extra H atom at an interstitial site near the amorphous HfO2/amorphous InGaZnO4 interface, depth of 5.6 Å in amorphous HfO2 from interface 2, 1 O neighbor(s) in charge state +1, 2 Hf neighbor(s) in charge state -1, EF = E_VBM of a-InGaZnO4, referenced to molecular H2
functional: HISS
remark: one site in one model; not checked against measurements
formation energy of the defect with charge q = +1: -3.91 eV
formation energy of the defect with charge q = -1: 4.66 eV

CCCCC adsorbed on Si-terminated Mo3Si(110)
functional: rev-vdW-DF2
remark: this method missed its lab check
E_f (vs. CH4(g), H2(g)): 8.33 eV

COH/Cu(111)
functional: rev-vdW-DF2
remark: this method missed its lab check
formation energy relative to CH4(g), H2O(g) and H2(g): 2.81 eV

vacant O site near the interface of SiO2 on 4H-SiC (0001) and (000-1), 0.9 Å into the amorphous SiO2 from interface 1, the Si face, (0001), of 4H-SiC against SiO2, at a site bonded to 2 Si, Fermi level at the VBM of 4H-SiC, against O2 molecules
functional: r2SCAN meta-GGA
remark: one site in one model; not checked against measurements
formation energy of the defect with charge q = +2: 5.91 eV
formation energy of the defect with charge q = +1: 6.22 eV
formation energy of the defect with charge q = 0: 5.65 eV

substitutional N on the O site in amorphous In-Ga-O (In:Ga = 1:5), on a threefold O site with Ga neighbors at 1.84, 1.84 and 1.92 Å in the pristine host, Fermi energy at the conduction band edge, with respect to ½N2 and ½O2
functional: HSE06 hybrid DFT
remark: a learned potential made the glass; not checked against measurements, and a related check on crystals missed; one site in one model
formation energy at charge -1: 3.10 eV

CCHCHCHC(C)CHC/Ru(0001)
functional: rev-vdW-DF2
remark: this method missed its lab check
E_f (vs. CH4(g), H2(g)): 7.35 eV

O vacancy near the amorphous SiO2/amorphous InGaZnO4 interface, with the Fermi level at the a-InGaZnO4 VBM and O2 molecules as reference state, 0.1 Å into a-SiO2 from interface 2, bonds to 2 indium and 1 silicon
functional: r2SCAN meta-GGA
remark: one site in one model; not checked against measurements
formation energy of the defect with charge q = +1: 4.38 eV
formation energy of the defect with charge q = 0: 4.85 eV

CHCHCHCHCHCH adsorbed on Al-terminated γ-TiAl(110)
functional: RPBE//rev-vdW-DF2
remark: the same calculation in rev-vdW-DF2 missed its lab check
E_f (vs. CH4(g), H2(g)): 8.50 eV